With harmonic transition-state theory on rev-vdW-DF2, we obtain for the reaction SiH3N(CH3)2* → N(CH3)2* + SiH3* on Si-terminated tetragonal WSi2(112) precovered with 18.5 W per nm² (1.24 nm² cell) (remark: this method missed its lab check on clean surfaces' barriers; the barrier may be too high, as the path starts above the reactants' lowest state; the layer is metastable; may be too fast, as any rise to the separated fragments isn't counted; further bonds break past the saddle) a log10 of the reaction probability per gas-surface collision at 300 °C of 0.0.
Calculations on CH3CH2OH* dissociation to CH2CH2OH* and H* on the Ir(111) surface at a Cp precoverage of 1.9 nm⁻² (surface cell area 1.61 nm²) with harmonic transition-state theory on RPBE//rev-vdW-DF2 (remark: the layer has a lower arrangement that the search missed; any barrier to entering the layer is left out) yield a log10 γ (reaction probability per gas-phase collision with the surface, no blocking by the layer, 300 °C) of -16.3.
With harmonic transition-state theory on RPBE//rev-vdW-DF2, we obtain for the reaction chd* → cyclo[CH2CHCHCHCHCH]* + H* on Ru(0001) precovered with 1.9 (MeCp) per nm² (1.59 nm² cell, chd: 1,3-cyclohexadiene) (remark: any barrier to entering the layer is left out; may be too fast, as any rise to the separated fragments isn't counted) a log10 γ (reaction probability per gas-phase collision with the surface, no blocking by the layer, 300 °C) of -6.3.
With harmonic transition-state theory on optB88-vdW//rev-vdW-DF2, we obtain for the reaction Co(iPr-dad)2* → Co(iPr-dad)* + iPr-dad* on Co/Si-terminated CoSi(100) precovered with 3.8 I per nm² (1.56 nm² cell, iPr-dad: 1,4-diisopropyl-1,4-diazabutadiene) (remark: the same calculation in rev-vdW-DF2 missed its lab check on clean surfaces' barriers; the barrier may be too high, as the path starts above the reactants' lowest state; the search may have missed a lower arrangement of the layer; a lower path may have been missed; any barrier to entering the layer is left out; DFT didn't follow the whole path; may be too fast, as any rise to the separated fragments isn't counted) a log10 γ (reaction probability per gas-phase collision with the surface, no blocking by the layer, 300 °C) of -0.3.
Calculations on the reaction Rh(acac)(cod)* → Rh(CH3C(O)CHC(CH2)O)(cod)* + H* on Rh(211) precovered with 5.6 Al per nm² (1.78 nm² cell, acac: acetylacetonate, cod: 1,5-cyclooctadiene) with harmonic transition-state theory on optB88-vdW//rev-vdW-DF2 (remark: the same calculation in rev-vdW-DF2 missed its lab check on clean surfaces' barriers; may be too fast, as any rise to the separated fragments isn't counted) yield a log10 of the reaction probability per gas-surface collision at 300 °C of 0.0.
Calculations on the reaction Ni(CH2CHCH2)(Cp)* → Ni(cyclo[CCHCHCHCH])(CH2CHCH2)* + H* on Ni/Si-terminated NiSi(111) precovered with 4.3 I per nm² (surface cell area 1.16 nm²) with harmonic transition-state theory on RPBE//rev-vdW-DF2 (remark: the barrier may be too high, as the path starts above the reactants' lowest state; the layer rearranges into a higher form than its reference, and a lower one may exist; any barrier to entering the layer is left out; may be too fast, as any rise to the separated fragments isn't counted) yield a log10 γ (reaction probability per gas-phase collision with the surface, no blocking by the layer, 300 °C) of -20.4.
With harmonic transition-state theory on rev-vdW-DF2, we obtain for MoO2Br2* → MoO2Br* + Br* on Mo(321) precovered with 7.2 CO/nm² (surface cell area 1.11 nm²) (remark: this method missed its lab check on clean surfaces' barriers; the saddle has no imaginary mode on a rigid slab; the layer rearranges into a higher form than its reference, and a lower one may exist; may be too fast, as any rise to the separated fragments isn't counted) a log10 γ (reaction probability per gas-phase collision with the surface, no blocking by the layer, 300 °C) of 0.0.
Calculations on the reaction SiH3N(CH3)2* → N(CH3)2* + SiH3* on Si-terminated C54-TiSi2(111) precovered with 3.7 N(CH3)2 per nm² (surface cell area 1.36 nm²) with harmonic transition-state theory on rev-vdW-DF2 (remark: this method missed its lab check on clean surfaces' barriers; the layer rearranges into a higher form than its reference, and a lower one may exist; the barrier may be far too high, as the top wasn't joined to the reactant; no saddle, as the path falls straight to the products; may be too fast, as any rise to the separated fragments isn't counted) yield a log10 γ (reaction probability per gas-phase collision with the surface, no blocking by the layer, 300 °C) of -12.9.
Calculations on the reaction MoH2Cp2* → MoH2(Cp)* + (Cp)* on Si-terminated tetragonal MoSi2(112) precovered with 19.4 Mo per nm² (surface cell area 1.65 nm²) with harmonic transition-state theory on rev-vdW-DF2 (remark: this method missed its lab check on clean surfaces' barriers; the surface itself rearranges; may be too fast, as any rise to the separated fragments isn't counted; DFT didn't follow the whole path) yield a log10 of the reaction probability per gas-surface collision at 300 °C of 0.0.
With harmonic transition-state theory on r2SCAN+rVV10//rev-vdW-DF2, we obtain for the decomposition of SiH2Cl2* to SiHCl2* + H* over silicon-terminated NbSi2(10-12) with preadsorbed chlorine (9.1 atoms/nm²) (surface cell area 1.53 nm²) (remark: the same calculation in rev-vdW-DF2 missed its lab check on clean surfaces' barriers; the layer has a lower arrangement that the search missed; the surface itself rearranges; counts from the reactant's rearranged layer; the top may be too high, as its layer is in a higher form than the reactant's; the search may have missed a lower arrangement of the layer; may include a further rebuilding of the surface; the barrier may be far too high, as the top wasn't joined to the reactant; any barrier to entering the layer is left out; no saddle, as the path falls straight to the products) a log10 γ (reaction probability per gas-phase collision with the surface, no blocking by the layer, 300 °C) of -15.8.
Calculations on the surface reaction Al(N(CH3)2)3* -> Al(N(CH3)2)2* + N(CH3)2* on Al3Sc(111) terminated by both Al and Sc, precovered with 6.9 Cl per nm² (surface cell area 2.03 nm²) with harmonic transition-state theory on rev-vdW-DF2 (remark: this method missed its lab check on clean surfaces' barriers; may be too fast, as any rise to the separated fragments isn't counted) yield a log10 γ (reaction probability per gas-phase collision with the surface, no blocking by the layer, 300 °C) of -1.8.
With harmonic transition-state theory on rev-vdW-DF2, we obtain for the decomposition of SiH2I2* to SiH2I* + I* over silicon-terminated Mo3Si(110) with preadsorbed oxygen (17.0 atoms/nm²) (surface cell area 1.35 nm²) (remark: this method missed its lab check on clean surfaces' barriers; the layer has a lower arrangement that the search missed; the surface itself rearranges; counts from the reactant's rearranged layer; the top may be too high, as its layer is in a higher form than the reactant's; the search may have missed a lower arrangement of the layer; may include a further rebuilding of the surface; any barrier to entering the layer is left out; only an estimate, as no saddle converged) a log10 γ (reaction probability per gas-phase collision with the surface, no blocking by the layer, 300 °C) of -5.0.
With harmonic transition-state theory on optB88-vdW//rev-vdW-DF2, we obtain for AlH(CH3)2* → Al(CH3)2* + H* on a NiAl(110) slab (Al/Ni-terminated) with a preadsorbed Cp coverage of 3.7 nm⁻² (surface cell area 1.64 nm²) (remark: the same calculation in rev-vdW-DF2 missed its lab check on clean surfaces' barriers; the layer rearranges into a higher form than its reference, and a lower one may exist; any barrier to entering the layer is left out) a log10 γ (reaction probability per gas-phase collision with the surface, no blocking by the layer, 300 °C) of 0.0.
Calculations on the reaction Cu(iPr-amd)* → Cu* + iPr-amd* on Al-terminated θ-CuAl2(001) precovered with 5.5 C2H5 per nm² (1.83 nm² cell, iPr-amd: N,N'-diisopropylacetamidinate) with harmonic transition-state theory on rev-vdW-DF2 (remark: this method missed its lab check on clean surfaces' barriers; the surface itself rearranges; the layer rearranges into a higher form than its reference, and a lower one may exist; may be too fast, as any rise to the separated fragments isn't counted) yield a log10 γ (reaction probability per gas-phase collision with the surface, no blocking by the layer, 300 °C) of -0.5.
Calculations on the reaction Si2Cl6* → 2 SiCl3* on Ni-terminated δ-Ni2Si(100) (axes b < a < c) precovered with 3.8 Cl per nm² (surface cell area 1.05 nm²) with harmonic transition-state theory on r2SCAN+rVV10//rev-vdW-DF2 (remark: the same calculation in rev-vdW-DF2 missed its lab check on clean surfaces' barriers; the barrier may be too high, as the path starts above the reactants' lowest state; the surface itself rearranges; the layer rearranges into a higher form than its reference, and a lower one may exist; any barrier to entering the layer is left out; only an estimate, as no saddle converged; may be too fast, as any rise to the separated fragments isn't counted) yield a log10 γ (reaction probability per gas-phase collision with the surface, no blocking by the layer, 300 °C) of 0.0.
With harmonic transition-state theory on optB88-vdW//rev-vdW-DF2, we obtain for the reaction TiF4* → TiF3* + F* on Al-terminated γ-TiAl(110) precovered with 3.7 CH3CH(CH2)CH3 per nm² (surface cell area 1.37 nm²) (remark: the same calculation in rev-vdW-DF2 missed its lab check on clean surfaces' barriers; the surface itself rearranges; may include a further rebuilding of the surface; any barrier to entering the layer is left out; may be too fast, as any rise to the separated fragments isn't counted) a log10 γ (reaction probability per gas-phase collision with the surface, no blocking by the layer, 300 °C) of 0.0.
Calculations on the reaction SiH3N(CH3)2* → SiH2N(CH3)2* + H* on Si-terminated PtSi(011) (axes b < a < c) precovered with 3.8 PF3 per nm² (1.58 nm² cell) with harmonic transition-state theory on optB88-vdW//rev-vdW-DF2 (remark: the same calculation in rev-vdW-DF2 missed its lab check on clean surfaces' barriers; counts from the reactant's rearranged layer; any barrier to entering the layer is left out; may be too fast, as any rise to the separated fragments isn't counted) yield a log10 γ (reaction probability per gas-phase collision with the surface, no blocking by the layer, 300 °C) of -2.5.